First-principles data

Q: What does scalar-relativistic r2SCAN give for the H + La system (two neutral atoms in free space) (lowest electronic state found)?
A: The highest occupied orbital energy (0.6 Å apart) is -3.20 eV, the highest occupied orbital energy (0.7 Å apart) is -3.31 eV, the highest occupied orbital energy (0.8 Å apart) is -3.45 eV, the highest occupied orbital energy (0.9 Å apart) is -3.50 eV, the highest occupied orbital energy (1 Å apart) is -3.53 eV and the highest occupied orbital energy (1.1 Å apart) is -3.52 eV.

Task: estimate the scalar-relativistic r2SCAN result for the V + Rb system (two neutral atoms in free space) (lowest electronic state found).
Answer: highest occupied orbital energy (0.25 Å apart) -2.59 eV, highest occupied orbital energy (0.3 Å apart) -4.05 eV, highest occupied orbital energy (0.35 Å apart) -3.28 eV, highest occupied orbital energy (0.4 Å apart) -3.43 eV, highest occupied orbital energy (0.45 Å apart) -3.22 eV and highest occupied orbital energy (0.5 Å apart) -3.36 eV

Q: What does scalar-relativistic r2SCAN give for an isolated pair of neutral Ge and As atoms (lowest electronic state found)?
A: The highest occupied orbital energy (1.2 Å apart) is -4.47 eV, the highest occupied orbital energy (1.3 Å apart) is -5.00 eV, the highest occupied orbital energy (1.4 Å apart) is -5.48 eV, the highest occupied orbital energy (1.5 Å apart) is -5.88 eV, the highest occupied orbital energy (1.6 Å apart) is -6.21 eV and the highest occupied orbital energy (1.8 Å apart) is -6.59 eV.

Q: What does scalar-relativistic r2SCAN give for an isolated pair of neutral P and Ir atoms (lowest electronic state found)?
A: The highest occupied orbital energy (0.25 Å apart) is -4.66 eV, the highest occupied orbital energy (0.3 Å apart) is -4.15 eV, the highest occupied orbital energy (0.35 Å apart) is -4.48 eV, the highest occupied orbital energy (0.4 Å apart) is -5.30 eV, the highest occupied orbital energy (0.45 Å apart) is -5.46 eV and the highest occupied orbital energy (0.5 Å apart) is -5.82 eV.

Task: estimate the scalar-relativistic r2SCAN result for an isolated pair of neutral P and Cl atoms (lowest electronic state found).
Answer: highest occupied orbital energy (0.15 Å apart) -3.66 eV, highest occupied orbital energy (0.2 Å apart) -2.38 eV, highest occupied orbital energy (0.25 Å apart) -6.11 eV, highest occupied orbital energy (0.3 Å apart) -8.61 eV, highest occupied orbital energy (0.35 Å apart) -9.36 eV and highest occupied orbital energy (0.4 Å apart) -6.97 eV

Task: estimate the scalar-relativistic r2SCAN result for the Cl + Pd system (two neutral atoms in free space) (lowest electronic state found).
Answer: highest occupied orbital energy (1.2 Å apart) -5.62 eV, highest occupied orbital energy (1.3 Å apart) -5.52 eV, highest occupied orbital energy (1.4 Å apart) -5.50 eV, highest occupied orbital energy (1.5 Å apart) -5.52 eV, highest occupied orbital energy (1.6 Å apart) -5.57 eV and highest occupied orbital energy (1.8 Å apart) -5.63 eV

Q: What does scalar-relativistic r2SCAN give for the Te + Ba system (two neutral atoms in free space) (lowest electronic state found)?
A: The highest occupied orbital energy (1.4 Å apart) is -2.04 eV, the highest occupied orbital energy (1.5 Å apart) is -2.78 eV, the highest occupied orbital energy (1.6 Å apart) is -2.78 eV, the highest occupied orbital energy (1.8 Å apart) is -2.97 eV, the highest occupied orbital energy (2 Å apart) is -2.66 eV and the highest occupied orbital energy (2.2 Å apart) is -3.23 eV.

Task: estimate the scalar-relativistic r2SCAN result for the Fe + Cd system (two neutral atoms in free space) (lowest electronic state found).
Answer: highest occupied orbital energy (0.7 Å apart) -4.72 eV, highest occupied orbital energy (0.8 Å apart) -4.86 eV, highest occupied orbital energy (0.9 Å apart) -4.80 eV, highest occupied orbital energy (1 Å apart) -4.95 eV, highest occupied orbital energy (1.1 Å apart) -4.77 eV and highest occupied orbital energy (1.2 Å apart) -4.23 eV

Q: What does scalar-relativistic r2SCAN give for the Ne + Hf system (two neutral atoms in free space) (lowest electronic state found)?
A: The highest occupied orbital energy (3.25 Å apart) is -3.71 eV.

Q: What does scalar-relativistic r2SCAN give for the H + Ca system (two neutral atoms in free space) (lowest electronic state found)?
A: The highest occupied orbital energy (0.6 Å apart) is -3.40 eV, the highest occupied orbital energy (0.7 Å apart) is -3.13 eV, the highest occupied orbital energy (0.8 Å apart) is -3.36 eV, the highest occupied orbital energy (0.9 Å apart) is -3.20 eV, the highest occupied orbital energy (1 Å apart) is -3.08 eV and the highest occupied orbital energy (1.1 Å apart) is -3.03 eV.

Task: estimate the scalar-relativistic r2SCAN result for the Ru + W system (two neutral atoms in free space) (lowest electronic state found).
Answer: highest occupied orbital energy (0.8 Å apart) -4.70 eV, highest occupied orbital energy (0.9 Å apart) -4.53 eV, highest occupied orbital energy (1 Å apart) -4.39 eV, highest occupied orbital energy (1.1 Å apart) -4.26 eV, highest occupied orbital energy (1.2 Å apart) -3.53 eV and highest occupied orbital energy (1.3 Å apart) -3.67 eV

Task: estimate the scalar-relativistic r2SCAN result for the Sn + W system (two neutral atoms in free space) (lowest electronic state found).
Answer: highest occupied orbital energy (0.9 Å apart) -5.04 eV, highest occupied orbital energy (1 Å apart) -4.95 eV, highest occupied orbital energy (1.1 Å apart) -4.94 eV, highest occupied orbital energy (1.2 Å apart) -5.26 eV, highest occupied orbital energy (1.3 Å apart) -4.74 eV and highest occupied orbital energy (1.4 Å apart) -3.94 eV